{"compound": "SiH(GeH3)2-H + CH3CO3H + HF in water, oxidation at the Si-H bond (cluster model of SiGe)", "system": "3 additional explicit water molecules, 1 M preassociated etchant, single-step oxidation", "method": "ωB97M-V/C-PCM//B3LYP-D4", "remark": "this method missed its lab check", "Gibbs energy barrier at 25 °C (largest rise from the reactants or any minimum reached first) [kJ/mol]": 145.1, "log10 of the Eyring rate per bond in s⁻¹ (25 °C, 1 mol/L of preassociated etchant)": -12.6}
{"compound": "O(2×2)/Ru(0001) surface with hcp-site O at 1/4 ML coverage", "system": "Br atom (bonded to Ti, and to 2 Ru of the surface; Br-Ti 2.86 Å, Br-surface Ru 2.61 to 2.62 Å) of intact adsorbed TiBr4, at a coverage of 0.99/nm²", "method": "r²SCAN ΔSCF on r²SCAN+rVV10 geometries", "remark": "not checked against measurements; partly dissociated, with a bond stretched by over 18%; at best metastable, as a reacted form is lower; a bond of the surface opens", "core-level Br 3d5/2 binding-energy shift (relative to Br bonded to Ti in gaseous TiBr4, after adding the adsorbate-free surface's work function) [eV]": -1.88, "initial-state part of the Br 3d5/2 shift (relative to Br bonded to Ti in gaseous TiBr4, after adding the adsorbate-free surface's work function) [eV]": 0.68, "final-state (screening) part of the Br 3d5/2 shift (relative to Br bonded to Ti in gaseous TiBr4, after adding the adsorbate-free surface's work function) [eV]": -2.56}
{"compound": "rearranged form of bare monoclinic HfO2(001), then modified (added HCl: 11.4 per nm²)", "system": "recoil ejection of H2O from the surface, 1.796 eV center-of-mass recoil of H2O along the outward normal, with its O atom 2.31 Å below the highest atom and 1 O-Hf bond to the substrate, cell area 1.06 nm², T = 0 K, one trajectory", "method": "r²SCAN molecular dynamics", "remark": "may be off, as the trajectory didn't conserve energy well", "magnetic moment within the H2O's atomic spheres (at 11.8 fs) [μB]": 0.00, "magnetic moment within the H2O's atomic spheres (at 25.3 fs) [μB]": 0.00, "magnetic moment within the H2O's atomic spheres (at 40.3 fs) [μB]": 0.00, "magnetic moment within the H2O's atomic spheres (at 59.8 fs) [μB]": 0.00, "magnetic moment within the H2O's atomic spheres (at 85.3 fs) [μB]": 0.00, "magnetic moment within the H2O's atomic spheres (at 119.8 fs) [μB]": 0.00}
{"compound": "a 2-atom Ti cluster on bare CoSi2(111), ending in a Si-Co-Si trilayer", "system": "lowest form found, unreacted with the surface", "method": "RPBE", "remark": "the same calculation in r2SCAN+rVV10 missed its lab check", "binding energy per atom against isolated adatoms (positive if bound) [eV]": -0.95, "energy to detach one atom as an isolated adatom [eV]": -1.90, "energy per atom relative to the bulk metal [eV]": -0.24, "binding energy per atom against free atoms (positive if bound) [eV]": 5.06}
{"compound": "In interstitial near the amorphous HfO2/amorphous In3GaZn2O8 interface", "system": "5.3 Å into the amorphous HfO2 from interface 1, bonded to 6 O at charge +3, bonded to 1 Hf + 4 O at charge +1", "method": "hybrid DFT (HSE06)", "remark": "one site in one model; the defect moves or rebonds away from this site; this method missed its lab check", "isotropic In-115 hyperfine coupling of the atom with the most spin (charge state +2) [MHz]": 9439.8}
{"compound": "zircon (ZrSiO4)", "system": "F_O–H_i pair, charge state 0, C1 symmetry", "method": "RPBE at r²SCAN's lattice", "bond length H-Si (at the defect) [Å]": 1.467, "bond length F-H (at the defect) [Å]": 2.050}
{"compound": "wurtzite AlN", "system": "C_N–Hf_Al pair, charge -1, spin 1/2, about Cs symmetry, nucleus: Al with 4 N at 1.85 to 1.91 Å, 5.29 Å from the atom with the most spin", "method": "hybrid DFT (HSE06)", "quadrupole coupling eQVzz/h of ²⁷Al [MHz]": 2.43, "field-gradient asymmetry η": 0.84, "net spin on the atom (in its Voronoi cell) [electrons]": 0.012, "net s spin on the atom (in its PAW sphere) [electrons]": 0.003, "net p spin on the atom (in its PAW sphere) [electrons]": 0.003, "net d spin on the atom (in its PAW sphere) [electrons]": 0.001}
{"compound": "amorphous oxide with a metal composition of In:Ga:Zn = 1:3:6", "system": "O atom (bonded to 1 In and 2 Zn; 3.76 Å from the defect) at an O vacancy holding one H (charge +1; as H on metal; the missing O was bonded to 4 Zn; nearest metals Zn at 2.0 Å, Zn at 2.0 Å, Zn at 2.9 Å, Zn at 2.9 Å and Zn at 3.3 Å)", "method": "LAK on r²SCAN geometries", "remark": "such values missed their lab check; a learned potential made the glass", "quadrupole coupling C_Q of ¹⁷O [MHz]": 4.68}
{"compound": "WS2", "system": "primary S recoil, 2H polytype (3 W neighbours), 150-atom box at 0 K on the r2SCAN+rVV10 lattice, knock-on velocity parallel to [-0.18 -0.82 1 0.12], 50° from head-on at a bonded neighbour, clearing the W atom 3.9 Å ahead by 0.8 Å, single 11.9 eV knock-on run", "method": "r²SCAN molecular dynamics", "distance of the struck atom from its site (at 42.22 fs) [Å]": 1.94, "distance of the struck atom from its site (at 60.51 fs) [Å]": 2.14, "distance of the struck atom from its site (at 92.26 fs) [Å]": 2.16, "distance of the struck atom from its site (at 133.67 fs) [Å]": 1.61, "distance of the struck atom from its site (at 199.03 fs) [Å]": 2.16, "distance of the struck atom from its site (at 294.58 fs) [Å]": 1.77}
{"compound": "TiSi", "space_group": "Pnma", "system": "vanadium diffusion by exchange with a vacancy, on the Ti site, paired with a V_Ti, axes b < c < a", "method": "DFT (r2SCAN)", "Bader charge of V (in the lowest state) [e]": 0.89, "magnetic moment of V (in the lowest state) [μB]": 0, "relaxation volume (in the lowest state) [Å³]": -6.3, "shortest V-Si distance (in the lowest state) [Å]": 2.50, "shortest V-Ti distance (in the lowest state) [Å]": 3.14}
{"compound": "vacant O site near the boundary between non-crystalline Hf0.5Zr0.5O2 and non-crystalline SiO2", "system": "5.4 Å into the amorphous SiO2 from interface 1, total charge 0, reaction: Si-Si + H2 → Si-H + H-Si", "method": "RPBE", "remark": "one path at one site in one model; the products have a lower arrangement; not checked against measurements", "reverse barrier [eV]": 1.94, "reaction energy (final less initial state) [eV]": 1.59}
{"compound": "near-interface Hf-O bond (regular, non-defective) in the HfO2/GaAs(110) stack", "system": "1.8 Å into the amorphous HfO2 from interface 1, the upper (110) face of GaAs against HfO2, total charge 0, reaction: Hf-O + H2 → Hf-H + H-O", "method": "r²SCAN+rVV10", "remark": "one path at one site in one model; the reactants have a lower arrangement; not checked against measurements", "forward barrier [eV]": 1.00}
{"compound": "H-saturated diamond(100)-(2×1) dimer rows, one H per dimer atom", "system": "etch step (*C)2(*CH)CH + H(g) → (*C)(*CH)CH2 + *C• (H• breaking the C-C back bond), in-plane supercell area: 1.01 nm2", "method": "r²SCAN+rVV10", "zero-point correction to the activation barrier (from the adsorbed state) [eV]": 0.07, "zero-point correction to the transition-state energy (relative to the separated reactants) [eV]": 0.08, "zero-point correction to the adsorption energy before reaction [eV]": 0.01, "zero-point correction to the reaction energy (from the separated reactants to the product) [eV]": 0.28}
{"compound": "RuSi", "space_group": "Pm-3m", "system": "argon trapped by the ruthenium vacancy, Ar coordinated by 8 Si and 6 Ru, vacancy formation energy included, Ar referenced to Ar gas and removed Ru to elemental Ru", "method": "r²SCAN+rVV10 on rescaled r²SCAN geometries", "remark": "not checked against measurements", "solution energy (without zero-point energy) [eV]": 10.75, "solution energy (with zero-point energy from r2SCAN) [eV]": 10.79}
{"compound": "reaction in water of the H2PO4⁻ anion with the silicon nitride model compound Si(OH)2F-NHSiH3 to break the Si–N bond", "system": "with 3 extra explicit water molecules and 1 M etchant, via an associative route", "method": "ωB97M-V/C-PCM//B3LYP-D4", "remark": "this method missed its lab check; the change with temperature is unreliable; ωB97M-V's Si-N barriers are far below those from measured etch rates", "log10 of the Eyring rate per bond in s⁻¹ (80 °C, 1 mol/L of etchant)": 4.9, "log10 of the Eyring rate per bond in s⁻¹ (160 °C, 1 mol/L of etchant)": 4.4}
{"compound": "ordered Mg0.75Cd0.25Te", "space_group": "P-43m", "system": "Mo_i defect, ordered alloy", "method": "r²SCAN+rVV10 with HSE06 band edges", "remark": "a lower state may be missing; spin-orbit coupling matters here, and is left out; less sure for a partly filled d or f shell; an unsure finite-size correction; the host's gap may be too narrow", "transition level above valence band (+3/+2) [eV]": 0.48, "transition level below conduction band (+3/+2) [eV]": 2.27}
{"compound": "Mo(110) (clean surface)", "system": "surface Mo atom (bonded to 10 Mo, and to I and Ti of the adsorbate; 0.1 Å above the adsorbate-free surface's top heavy atom; one of 2 alike) beside intact adsorbed TiI4, at a coverage of 0.89/nm²", "method": "r²SCAN ΔSCF on r²SCAN+rVV10 geometries", "remark": "its lab check passed, but had no case like this; partly dissociated, with a bond stretched by over 18%; at best metastable, as a reacted form is lower", "core-level Mo 3d5/2 binding energy (from the Fermi level, calibrated to one measured line) [eV]": 227.79, "core-level Mo 3d5/2 binding-energy shift (relative to the substrate's own line) [eV]": -0.11, "initial-state part of the Mo 3d5/2 shift (relative to the substrate's own line) [eV]": 0.03, "final-state (screening) part of the Mo 3d5/2 shift (relative to the substrate's own line) [eV]": -0.14}
{"compound": "surface-hydroxylated anatase TiO2(001) (4.7 OH_t/nm²)", "system": "Ti atom (in I2Ti; bonded to 2 I, and to 2 O of the surface) of the adsorbed product of the step O-H* + O-TiI3* → (O)2TiI2* + HI (earlier: TiI4 binds at O-H and loses I as HI), at a coverage of 0.78/nm²", "method": "HSE06 ΔSCF on r²SCAN+rVV10 geometries", "remark": "its lab check passed, but had no case like this; the real surface's full reconstruction is left out; its calibration, in a metal, may not carry over; the product may have lower forms; less sure for a transition metal in a compound", "core-level Ti 2p3/2 binding energy (from the vacuum level of the adsorbate-free surface, calibrated to one measured line) [eV]": 462.60}
{"compound": "aqueous [Hf(C4H3O6)(H2O)5]⁺", "system": "dodecahedral, singlet, ligand bound by 1 alcohol O and 2 carboxyl O, protonated at alcohol O; ligand, in any protonation state: L-tartrate", "method": "B3LYP-D4/C-PCM with no outer waters", "O-H bond length of the most positive H [Å]": 0.971, "zero-point energy [kJ/mol]": 537.1, "coordination number of Hf": 8}
{"compound": "reaction Sc(Me-amd)Cp2* → Sc(Me-amd)(Cp)* + (Cp)* on Al/Sc-terminated Al3Sc(111) precovered with 15.3 Al per nm²", "system": "2.03 nm² cell, Me-amd: N,N'-dimethylacetamidinate", "method": "r²SCAN+rVV10//rev-vdW-DF2", "remark": "the same calculation in rev-vdW-DF2 missed its lab check on clean surfaces' barriers; the surface itself rearranges; the layer rearranges into a higher form than its reference, and a lower one may exist; the path may rise further; only an estimate, as no saddle converged", "activation barrier from the adsorbed reactant [eV]": 0.95, "energy of the transition state relative to the gas-phase reactant [eV]": 0.14}
{"compound": "otherwise clean Si(001)-(2×1) with rebonded SB step edges", "system": "reaction SiH2CH3* → SiH2* + CH3* (decomposition of an adsorbed fragment; the group's CH3 moves to a surface Si atom that is two bonds from its site, and its Si atom bonds to a surface Si atom that is bonded to its site) at two neighbouring rebonded atoms at a step's foot (Si-SiH2CH3 and Si-H), 4.73 nm² simulation cell", "method": "transition-state theory on RPBE//r²SCAN+rVV10", "remark": "r2SCAN+rVV10 missed its lab check on barriers; a bare dimer is flat rather than buckled in some state; its electronic state is in doubt; the steps were kept buckled, though a level form with spins is lower in some methods", "log10 of the rate constant of crossing the barrier in s⁻¹ (400 °C)": 3.0, "log10 of the rate constant of crossing the barrier in s⁻¹ (600 °C)": 5.0, "log10 of the rate constant of crossing the barrier in s⁻¹ (800 °C)": 6.3, "log10 of the rate constant of crossing the barrier in s⁻¹ (1000 °C)": 7.1}
{"compound": "amorphous InZnO_x (In/Zn = 1/3)", "system": "O atom (bonded to 2 In and 2 Zn; 3.26 Å from the defect) at an O vacancy with one H 2.4 Å away (charge -1; as H on metal; the missing O was bonded to 1 In and 3 Zn; the metals nearest to the vacant site are In at 1.7 Å, Zn at 1.8 Å, Zn at 2.0 Å, Zn at 2.3 Å and In at 3.3 Å)", "method": "HSE06 on r²SCAN geometries", "remark": "such values missed their lab check; a learned potential made the glass; it may ionize in a larger cell; metals trap two of the electrons, and in HSE06 such forms are almost never as stable as charge +1", "quadrupole coupling C_Q of ¹⁷O [MHz]": -2.44}
{"compound": "rutile GeO2", "space_group": "P4_2/mnm", "system": "Os_Ge defect, charge 0, spin 1, about D2h symmetry, nucleus: Ge with 6 O at 1.88 to 1.91 Å, 3.44 Å from the atom with the most spin, mean of 4 alike", "method": "PBEsol on HSE06 geometries", "remark": "the isotropic part lacks core polarization", "isotropic ⁷³Ge hyperfine coupling a [MHz]": 1.44, "axial ⁷³Ge hyperfine coupling b (A∥ = a + 2b) [MHz]": -0.03}
{"compound": "monoclinic ZrO2", "system": "Cl_O–V_O pair, charge +2, spin 1/2, on the O site with 3 Zr at a mean 2.09 Å and the O site with 3 Zr at a mean 2.09 Å, about C1 symmetry, nucleus: Zr with 6 O at 2.03 to 2.28 Å, 3.48 Å from the atom with the most spin", "method": "hybrid DFT (HSE06)", "net spin on the atom (in its Voronoi cell) [electrons]": 0.225, "net s spin on the atom (in its PAW sphere) [electrons]": 0.019, "net p spin on the atom (in its PAW sphere) [electrons]": 0.006, "net d spin on the atom (in its PAW sphere) [electrons]": 0.089, "net f spin on the atom (in its PAW sphere) [electrons]": 0.001}
{"compound": "amorphous InGaO_x (In/Ga = 1/2)", "system": "O atom (bonded to 3 Ga at 1.86 to 2.03 Å), undefected host, quenched structure no. 5", "method": "HSE06 on r²SCAN geometries", "remark": "such values missed their lab check; a learned potential made the glass", "quadrupole coupling C_Q of ¹⁷O [MHz]": 5.95}
{"compound": "excess Ni atom in non-crystalline Ta2O5", "system": "average of the lowest-energy sites of the cells", "method": "HSE06 on r²SCAN geometries", "remark": "not checked against measurements; a learned potential made the glass", "transition level above valence band (+3/+2) [eV]": 0.79, "transition level above valence band (+2/+1) [eV]": 3.65, "transition level above valence band (+1/0) [eV]": 4.33}
{"compound": "low-density non-crystalline InGaZnO4 (mass density 5.24 g/cm³)", "system": "O atom (neighbours Ga at 1.84 Å (which has 4 O), In at 2.08 Å (5 O), In at 2.18 Å (5 O)), defect-free, melt-quenched sample 6, broadened by 1 eV, energy scale aligned to the experimental peak of ZnO", "method": "LAK with a full core hole on r²SCAN geometries", "remark": "such values missed their lab check; a learned potential made the glass", "onset of the O K-edge absorption (where the cross-section reaches 0.25 Mb) [eV]": 532.01, "centroid of the O K-edge absorption (over 528 to 548 eV) [eV]": 538.26, "peak energy of the O K-edge absorption (1st of 3 peaks) [eV]": 533.6, "peak energy of the O K-edge absorption (2nd of 3 peaks) [eV]": 536.0, "peak energy of the O K-edge absorption (3rd of 3 peaks) [eV]": 546.4}
{"compound": "Hf-site-substituted SrHfO3 in the perovskite structure (1 Ge per 8 f.u.)", "system": "space group P-1, zero stress, pseudocubic axes with a ≤ b ≤ c", "method": "DFT (LDA)", "remark": "the same calculation in PBEsol on the r2SCAN+rVV10 structure missed its lab check; functionals give different space groups", "optical permittivity along a": 4.44, "optical permittivity along b": 4.46, "optical permittivity along c": 4.47}
{"compound": "W(110) (clean surface)", "system": "adsorbed product of the step GaMe3 → GaMe2* + Me*, at a coverage of 0.88/nm²", "method": "r²SCAN on r²SCAN+rVV10 geometries", "remark": "the product may have lower forms", "work function with the adsorbate [eV]": 4.25}
{"compound": "amorphous SiO2 surface model (OH coverage = 4.1 nm⁻²)", "system": "band of the O-H stretch of hydrogen-bonded OH bonded to Si (the higher in wavenumber of 2 such; one mode per cell) at the reacting site before the step O-H* + SiMe3(NC4H8) → O-SiMe2(NC4H8)* + CH4, slab model with a cell area of 1.5 nm²", "method": "r²SCAN+rVV10", "remark": "such values missed their lab check in r2SCAN+rVV10; one small patch, and a learned potential made the glass", "harmonic wavenumber [cm-1]": 3607, "harmonic wavenumber with D in place of H [cm-1]": 2626}
{"compound": "MgO", "space_group": "Fm-3m", "system": "Pd_Mg defect, charge +1, spin 1/2, about D4h symmetry, nucleus: Mg with 6 O at 2.07 to 2.15 Å, 3.01 Å from the atom with the most spin, mean of 8 alike", "method": "DD-PBE0 on HSE06 geometries", "quadrupole coupling eQVzz/h of ²⁵Mg [MHz]": 1.87, "net spin on the atom (in its Voronoi cell) [electrons]": -0.002}
{"compound": "alpha-Al2O3", "system": "La_Al–V_Al pair, charge -3, atom: Al with 6 O at 1.84 to 1.98 Å, 2.4 Å from the defect", "method": "PBEsol ΔSCF on r²SCAN geometries", "remark": "such values missed their lab check, which had only other elements", "core-level Al 2p binding-energy shift (relative to the perfect crystal) [eV]": -1.50}